Calculated properties

Calculations on a S monovacancy (V_S) in Cu₂CdSiSe₃S [#8] with HSE06 (remark: further charges may be stable) yield a charge-state transition level (0/2+) referenced to the VBM of 0.26 eV, a charge-state transition level (0/2+) under the CBM of 1.41 eV, a charge-state transition level (2-/0) referenced to the VBM of 1.67 eV and a charge-state transition level (2-/0) under the CBM of 0.00 eV.
With HSE06, we obtain for a Hf–Cl defect pair (Hf_Al–Cl_O) in α-Al₂O₃ [#167] (remark: Cl_O–Hf_Al(0) is lower with its parts further apart; the host may rearrange around Cl_O–Hf_Al(-2)) a charge-state transition level (2-/0) referenced to the VBM of 7.27 eV and a charge-state transition level (2-/0) under the CBM of 0.84 eV.
Calculations on an O monovacancy (V_O) in cuspidine (Ca₄Si₂O₇F₂) (atomic position 4e: 0.3, 0.54, 0.84) with r2SCAN with HSE06 band edges yield a charge-state transition level (0/2+) referenced to the VBM of 3.93 eV and a charge-state transition level (0/2+) under the CBM of 2.52 eV.
With HSE06, we obtain for an As monovacancy (V_As) in MgIn₂SnAs₄ (magnesium indium tin arsenide) [#121] (remark: further charges may be stable) a charge-state transition level (-/+) referenced to the VBM of 0.85 eV and a charge-state transition level (-/+) under the CBM of 0.06 eV.
With HSE06, we obtain for a Se-on-Tl antisite defect (Se_Tl) in Tl₂HfSe₃ (thallium hafnium selenide) [#11] (atomic position 2e: 0.06, 0.25, 0.16) a charge-state transition level (-/+) referenced to the VBM of 0.19 eV and a charge-state transition level (-/+) under the CBM of 0.83 eV.
Calculations on W incorporated on the Ta sublattice (W_Ta) in M'-YTaO₄ with r2SCAN with HSE06 band edges yield a charge-state transition level (0/+) referenced to the VBM of 3.96 eV, a donor ionization energy (0/+) of 1.71 eV, an acceptor ionization energy (-/0) of 4.80 eV, a charge-state transition level (-/0) under the CBM of 0.87 eV, a charge-state transition level (3-/-) referenced to the VBM of 5.53 eV and a charge-state transition level (3-/-) under the CBM of 0.15 eV.
Calculations on a Ge monovacancy (V_Ge) in NbRhGe (niobium rhodium germanide) [#216] with DD-RSH-CAM (remark: further charges may be stable) yield a charge-state transition level (+/2+) referenced to the VBM of 0.49 eV, a charge-state transition level (+/2+) under the CBM of 0.57 eV, a charge-state transition level (0/+) referenced to the VBM of 0.65 eV, a donor ionization energy (0/+) of 0.42 eV, an acceptor ionization energy (-/0) of 0.87 eV and a charge-state transition level (-/0) under the CBM of 0.19 eV.
Calculations on As on Ge's site in SnGeTe2 [R3m] with DD-RSH-CAM (remark: further charges may be stable) yield a charge-state transition level (-/+) referenced to the VBM of 0.11 eV and a charge-state transition level (-/+) under the CBM of 0.08 eV.
With HSE06, we obtain for a Te monovacancy (V_Te) in CuCdAlTe₃ (copper cadmium aluminum telluride) [#8] (at (0.83, 0, 0.61), Wyckoff 2a) (remark: further charges may be stable) a charge-state transition level (0/2+) referenced to the VBM of 0.11 eV, a charge-state transition level (0/2+) under the CBM of 1.40 eV, an acceptor ionization energy (-/0) of 1.11 eV, a charge-state transition level (-/0) under the CBM of 0.40 eV, a charge-state transition level (2-/-) referenced to the VBM of 1.14 eV and a charge-state transition level (2-/-) under the CBM of 0.37 eV.
Calculations on interstitial H in Ga4Sb3As [I-42m] with HSE06 yield a charge-state transition level (-/+) referenced to the VBM of 0.59 eV and a charge-state transition level (-/+) under the CBM of 0.28 eV.
Calculations on H in an interstitial position (Hᵢ) in Na₄HgP₂ (sodium mercury phosphide) [#166] with DD-RSH-CAM (remark: further charges may be stable) yield a charge-state transition level (-/+) referenced to the VBM of 1.49 eV and a charge-state transition level (-/+) under the CBM of 0.62 eV.
With DD-RSH-CAM, we obtain for F incorporated on the S sublattice (F_S) in Cu₂CdGeTeS₃ [#8] (at (0.88, 0, 0.73), Wyckoff 2a) a charge-state transition level (-/+) referenced to the VBM of 0.94 eV and a charge-state transition level (-/+) under the CBM of 0.57 eV.
With r2SCAN, we obtain for a Si–Ge defect pair (Si_Zr–Ge_Zr) in baddeleyite (ZrO₂) (remark: some electrons of Ge_Zr–Si_Zr(-4) may be the host's own; a level of Ge_Zr–Si_Zr may be missing) a charge-state transition level (4-/2-) referenced to the VBM of 4.51 eV.
Calculations on O on As's site in Be2SnSiAs4 [I-4] with HSE06 yield a charge-state transition level (0/+) referenced to the VBM of 0.33 eV, a donor ionization energy (0/+) of 0.98 eV, an acceptor ionization energy (-/0) of 0.64 eV and a charge-state transition level (-/0) under the CBM of 0.68 eV.
Calculations on Cr incorporated on the W site (Cr_W) in a-O₇₅W₂₅ (site-averaged) with HSE06 (remark: this method failed its lab check; a learned potential made the glass) yield a charge-state transition level (3-/2-) referenced to the VBM of 2.55 eV and a charge-state transition level (3-/2-) under the CBM of 1.22 eV.
With HSE06, we obtain for C on Sb's site in K6Na3GaSb4 [P63/mmc] (site 6h at 0.48 0.96 0.25) a charge-state transition level (+/2+) referenced to the VBM of 0.36 eV, a charge-state transition level (+/2+) under the CBM of 1.02 eV, a charge-state transition level (0/+) referenced to the VBM of 0.57 eV, a donor ionization energy (0/+) of 0.81 eV, an acceptor ionization energy (-/0) of 1.13 eV and a charge-state transition level (-/0) under the CBM of 0.24 eV.
With HSE06, we obtain for a W monovacancy (V_W) in ordered W₀.₅Mo₀.₅S₂ [#38] (remark: further charges may be stable) an acceptor ionization energy (-/0) of 0.24 eV, a charge-state transition level (-/0) under the CBM of 1.29 eV, a charge-state transition level (3-/2-) referenced to the VBM of 1.49 eV and a charge-state transition level (3-/2-) under the CBM of 0.05 eV.
With r2SCAN with HSE06 band edges, we obtain for interstitial B in cristobalite-type BAsO4 [I-4] (remark: further charges may be stable) a charge-state transition level (+/3+) referenced to the VBM of 1.84 eV, a charge-state transition level (+/3+) under the CBM of 5.02 eV, a charge-state transition level (0/+) referenced to the VBM of 4.59 eV, a donor ionization energy (0/+) of 2.27 eV, an acceptor ionization energy (-/0) of 5.01 eV and a charge-state transition level (-/0) under the CBM of 1.85 eV.
With r2SCAN with HSE06 band edges, we obtain for a Sn-on-N antisite defect (Sn_N) in gamma-Sn₃N₄ a charge-state transition level (0/+) referenced to the VBM of 1.63 eV.
With r2SCAN, we obtain for a Sn–In defect pair (Sn_Si–In_Si) in diamond cubic Si [#227] (remark: at or just beyond a band edge in HSE06) a charge-state transition level (0/+) referenced to the VBM of -0.10 eV.
With DD-RSH-CAM, we obtain for a vanadium interstitial in scheelite-type YVO₄ a charge-state transition level (0/2+) referenced to the VBM of 2.64 eV, a charge-state transition level (0/2+) under the CBM of 3.07 eV and a charge-state transition level (-/0) under the CBM of 0.95 eV.
Calculations on Nb incorporated on the Ti sublattice (Nb_Ti) in pre-perovskite PbTiO₃ [#87] with r2SCAN with HSE06 band edges (remark: further charges may be stable) yield a charge-state transition level (0/+) referenced to the VBM of 3.31 eV and a donor ionization energy (0/+) of 0.21 eV.
Calculations on Sb incorporated on the Ge sublattice (Sb_Ge) in Cu₂CdGeSe₃S [#8] with HSE06 yield a charge-state transition level (0/+) referenced to the VBM of 0.78 eV and a donor ionization energy (0/+) of 0.24 eV.
Calculations on a Nb-on-Pb antisite defect (Nb_Pb) in Pb₂NbO₂(SeO₃)₂Cl [#4] (at (0.31, 0.45, 0.52), Wyckoff 2a) with r2SCAN with HSE06 band edges (remark: further charges may be stable) yield a charge-state transition level (2+/3+) referenced to the VBM of 2.39 eV, a charge-state transition level (2+/3+) under the CBM of 1.20 eV and a charge-state transition level (+/2+) under the CBM of 0.84 eV.
With HSE06, we obtain for Sb incorporated on the Sn sublattice (Sb_Sn) in Cu₂MgSnTe₄ (copper magnesium tin telluride) [#121] a charge-state transition level (0/+) referenced to the VBM of 0.36 eV, a donor ionization energy (0/+) of 0.57 eV, an acceptor ionization energy (-/0) of 0.84 eV and a charge-state transition level (-/0) under the CBM of 0.09 eV.
Calculations on a P–P defect pair (P_C–P_C) in C [#227] with HSE06 (remark: P_C–P_C(0) is lower with its parts further apart) yield a charge-state transition level (0/+) referenced to the VBM of 3.82 eV and a donor ionization energy (0/+) of 1.48 eV.
With DD-RSH-CAM, we obtain for a Mo monovacancy (V_Mo) in tetragonal Sr₂MgMoO₆ a charge-state transition level (6-/5-) referenced to the VBM of 3.56 eV and a charge-state transition level (6-/5-) under the CBM of 1.07 eV.
With HSE06, we obtain for an As-on-Ga antisite defect (As_Ga) in CuAu-ordered GaSb₀.₅As₀.₅ (remark: further charges may be stable) a charge-state transition level (+/2+) referenced to the VBM of 0.09 eV, a charge-state transition level (+/2+) under the CBM of 0.57 eV, a charge-state transition level (0/+) referenced to the VBM of 0.39 eV and a donor ionization energy (0/+) of 0.27 eV.
Calculations on interstitial Ge in Ca2Ge [Pnma] with HSE06 yield a charge-state transition level (0/+) referenced to the VBM of 0.27 eV, a donor ionization energy (0/+) of 0.47 eV, an acceptor ionization energy (-/0) of 0.34 eV, a charge-state transition level (-/0) under the CBM of 0.40 eV, a charge-state transition level (2-/-) referenced to the VBM of 0.55 eV and a charge-state transition level (2-/-) under the CBM of 0.19 eV.
With HSE06, we obtain for Cl incorporated on the S sublattice (Cl_S) in 3R-MoS₂ (at (0, 0, 0.42), Wyckoff 3a) a charge-state transition level (0/+) referenced to the VBM of 0.87 eV and a donor ionization energy (0/+) of 0.41 eV.
Calculations on an O monovacancy (V_O) in CaAl₂O(BO₃)₂ [#167] (at (0, 0, 0.25), Wyckoff 6a) with r2SCAN with HSE06 band edges (remark: further charges may be stable) yield a charge-state transition level (0/2+) referenced to the VBM of 2.89 eV and a charge-state transition level (0/2+) under the CBM of 3.70 eV.
Calculations on H in an interstitial position (Hᵢ) in CuZn₂InSe₄ (copper zinc indium selenide) [#121] with HSE06 yield a charge-state transition level (-/+) referenced to the VBM of 1.26 eV and a charge-state transition level (-/+) under the CBM of 0.18 eV.